Calculations on the tantalum titanium molybdenum sulfide Ta2TiMoS8 (space group Pmm2) (+1% isotropic strain within the (010) plane) with rev-vdW-DF2 yield a near-Fermi-level density of states (DOS, window half-width ≈ 0.4 eV) of 0.634 states/eV per atom, an energy difference ΔE with respect to the unstrained lattice of 2.571 meV/atom and an average in-plane stress (tensile positive) of 2.256 GPa.
With PBEsol, we obtain for ZrNb5CN5 (space group P3m1) (at 8 GPa) a near-Fermi-level density of states (DOS, window half-width ≈ 0.4 eV) of 0.400 states/eV per atom.
Calculations on W4Mo3N7 (space group P-6m2) (P-6m2 order with 7% unlike pairs) with revPBE yield a near-Fermi-level density of states (DOS, window half-width ≈ 0.4 eV) of 0.548 states/eV per atom.
With PBEsol, we obtain for Nb2CN (space group Pm) (-1% biaxial strain in the (100) plane) a near-Fermi-level density of states (DOS, window half-width ≈ 0.4 eV) of 0.384 states/eV per atom, an energy difference ΔE with respect to the unstrained lattice of 3.934 meV/atom and an average in-plane stress (tensile positive) of -6.062 GPa.
With LDA, we obtain for Ti6CN5 (space group P2/m) (uniaxial strain ∥ [010]: +1.5%) (remark: doubtful: the average over energy may be far from the value at the Fermi level itself, and can even change the other way) a near-Fermi-level density of states (DOS, window half-width ≈ 0.4 eV) of 0.395 states/eV per atom.
With PBE, we obtain for the chromium tungsten hafnium nitride Cr2WHfN4 (space group P3m1) (remark: doubtful) a near-Fermi-level density of states (DOS, window half-width ≈ 0.4 eV) of 0.531 states/eV per atom.
Calculations on Zr6C5N (space group P-3m1) with PBEsol yield a near-Fermi-level density of states (DOS, window half-width ≈ 0.4 eV) of 0.181 states/eV per atom.
With PBEsol+SOC, we obtain for intermetallic SrLiSn (space group P6_3/mmc) (+0.5% isotropic strain within the (0001) plane) (remark: doubtful) a near-Fermi-level density of states (DOS, window half-width ≈ 0.4 eV) of 0.225 states/eV per atom.